DFT results

## an isolated pair of neutral V and Nb atoms, lowest electronic state found, head-on collision, by centre-of-mass energy
scalar-relativistic Hartree-Fock results
remark: not checked against measurements
minimum internuclear distance at a collision energy of 10 eV: 1.537 angstrom
minimum internuclear distance at a collision energy of 30 eV: 1.275 angstrom
minimum internuclear distance at a collision energy of 100 eV: 1.016 angstrom
minimum internuclear distance at a collision energy of 300 eV: 0.803 angstrom
minimum internuclear distance at a collision energy of 1000 eV: 0.582 angstrom
minimum internuclear distance at a collision energy of 3000 eV: 0.4008 angstrom

## an O vacancy in amorphous Ga-Zn oxide (Ga:Zn = 1:5), 150-atom sample no. 7
HSE06 + transition-state theory with r²SCAN prefactors results
remark: a learned potential made the glass; not checked against measurements; corrected for the glass's own relaxation
log10 of the defect diffusion coefficient in cm²/s for charge state +2 at 100 °C: -21.2
log10 of the defect diffusion coefficient in cm²/s for charge state +2 at 200 °C: -17.1
log10 of the defect diffusion coefficient in cm²/s for charge state +2 at 300 °C: -14.3
log10 of the defect diffusion coefficient in cm²/s for charge state +2 at 400 °C: -12.4

## O(2×1)/Mo(110) with threefold-hollow adsorption at θ_O = 0.5, surface Mo atom (bonded to 2 O and 10 Mo, and to S of the adsorbate; 1.1 Å below the adsorbate-free surface's top heavy atom) beside reacted MeSH (split into CH3S (on Mo) and H (on Mo)), adsorbed at a surface density of 0.89 × 10¹⁴ per cm²
r²SCAN on r²SCAN+rVV10 geometries results
remark: other products may be lower
net Bader charge of the molybdenum atom in the ground state: 0.75 e
net Bader charge of the core-ionized molybdenum atom, core-hole charge included: 0.28 e

## tetragonal P42/nmc phase of ZrO2 with 6.25% Si on cation sites, the dopants filling neighbouring cation planes one after another, planes normal to the polar phase's c axis, fully relaxed Zr30Si2O64 supercell
r²SCAN+rVV10 results
remark: not checked against measurements
mean electronic dielectric constant: 5.00